## decomposition of adsorbed SiH3Cl to adsorbed SiH2Cl and adsorbed H on silicon-terminated TaSi2(10-12) with 11.8 preadsorbed silicon atoms per square nanometer, in-plane cell area 1.53 nm²
harmonic transition-state theory on r²SCAN+rVV10//rev-vdW-DF2 results
remark: the same calculation in rev-vdW-DF2 missed its lab check on clean surfaces' barriers
log10(k1/s⁻¹), forward step, T = 200 °C: 7.3
log10(k1/s⁻¹), forward step, T = 300 °C: 8.1
log10(k1/s⁻¹), forward step, T = 400 °C: 8.7
300 °C reverse rate constant per site at unit coverages, log10(k/s⁻¹): -2.8
log10 γ at 300 °C, γ = reaction probability per gas-surface collision: -3.7

## In-Zn-O in the amorphous phase (In:Zn at. ratio 5:1), O atom (bonded to 4 In; to 3 In without the defect; 2.86 Å from the defect) at interstitial H (charge -1; as H on metal; nearest metals In at 1.8 Å, In at 2.3 Å, In at 2.4 Å, In at 3.6 Å and In at 3.7 Å)
LAK on r²SCAN geometries results
remark: such values missed their lab check; a learned potential made the glass; usually not the lowest form at this charge; includes a lasting rearrangement of the glass
NQCC C_Q for ¹⁷O: 2.33 MHz

## reaction Cu(hfac)(vtms)(g) + 1/2 SiH4(g) → Cu(s) + 1/2 SiH3OC(CF3)(CHC(CF3)(O))(g) + 1/2 Hhfac(g) + vtms(g), Hhfac: hexafluoroacetylacetone (enol), hfac: hexafluoroacetylacetonate, vtms: vinyltrimethylsilane, SiC5H12
ωB97M-V with measured sublimation enthalpies results
remark: this method missed its lab check
298 K reaction enthalpy: -0.22 eV

## amorphous In-Ga oxide (In:Ga = 3:1), In atom (bonded to 5 O; 3.85 Å from the defect) at interstitial H (charge -1; as H on metal; nearest metals In at 1.9 Å, In at 2.0 Å, Ga at 2.7 Å, In at 3.2 Å and In at 3.2 Å)
HSE06 on r²SCAN geometries results
remark: such values missed their lab check, which had only other elements; a learned potential made the glass; usually not the lowest form at this charge; includes a lasting rearrangement of the glass; the sign means little, as η is near 1
¹¹⁵In nuclear quadrupole coupling constant (C_Q): -177 MHz

## MgO (magnesium oxide), missing Mg atom complexed with a Ti substitutional on Mg, charge -1, spin 1/2, about Cs symmetry, nucleus: O with 1 Ti at 2.00 Å and 4 Mg at 2.00 to 2.11 Å, 2.0 Å from the atom with the most spin
r²SCAN on HSE06 geometries results
remark: in a test radical the isotropic part was over 25% off the all-electron value
isotropic hyperfine parameter a for ¹⁷O: -0.21 MHz
uniaxial hyperfine constant b of the oxygen-17 nucleus (A∥ = a + 2b): -3.88 MHz

## gaseous TeH(NCO), name: hydrido(isocyanato)tellurium
binary-encounter-Bethe (BEB) theory on G0W0 levels//ωB97X-D3(BJ) results
remark: not checked against measurements
total electron impact ionisation cross-section at 10 eV: 0.294 Å²
total electron impact ionisation cross-section at 12 eV: 0.831 Å²
total electron impact ionisation cross-section at 15 eV: 1.99 Å²
total electron impact ionisation cross-section at 20 eV: 4.11 Å²
total electron impact ionisation cross-section at 30 eV: 7.13 Å²
total electron impact ionisation cross-section at 50 eV: 9.50 Å²

## gas-phase dissociative ionization e⁻ + AlMe2(Me-amd) → AlMe2 + Me-amd⁺ (rearranged) + 2 e⁻, Me-amd: N,N'-dimethylacetamidinato
CCSD(T)//ωB97X-D3(BJ) results
remark: not checked against measurements
thermodynamic energy threshold E_thr at 0 K: 13.44 eV

## silicon diffusing along a symmetric Σ3 (112)[1-10] tilt grain boundary in BCC molybdenum
PBEsol results
remark: the same calculation in r2SCAN missed its lab check
energy difference between substitutional Si and the most stable state of Si there: 0.00 eV
relative energy of the substitutional Si–vacancy pair on Mo sites, referenced to the most stable Si state there: 2.52 eV
E(Si interstitial or interstitialcy) − E(most stable Si state there): 3.68 eV